- I2InTl, isolated sheet: HSE06 (remark: doubtful: it includes the strain energy of another functional's geometry) ΔE_mix vs. isostructural 2D InI and 2D TlI 1.135 meV per atom
- I3In2Tl, isolated sheet: HSE06 (remark: doubtful: it includes the strain energy of another functional's geometry) ΔE_mix vs. isostructural 2D InI and 2D TlI 0.738 meV per atom